DFT results

[LDA] Cu2MgGeSe4 (space group I-4) (remark: doubtful: it includes the strain energy of another functional's geometry): enthalpy of formation = -0.4 eV/atom
[PBEsol] Ga3AsTe3 (space group R3m): enthalpy of formation = 0.1 eV/atom
[OFR2] Sr2AlBiO6 (space group No. 87): enthalpy of formation = -2.4 eV/atom
[revTPSS] In4NPSb2 (space group No. 160) (remark: doubtful: it includes the strain energy of another functional's geometry): enthalpy of formation = 0.2 eV/atom
[PBEsol] Zn2Ge2PAs3 (space group C2): enthalpy of formation = -0.1 eV/atom
[optB88-vdW] TaPt6Pb (space group No. 123): enthalpy of formation = -0.4 eV/atom
[r2SCAN] LiMgFeO3 (space group No. 44): enthalpy of formation = -2.3 eV/atom
[r2SCAN+rVV10] Co4CdIn3 (space group No. 123): enthalpy of formation = 0.3 eV/atom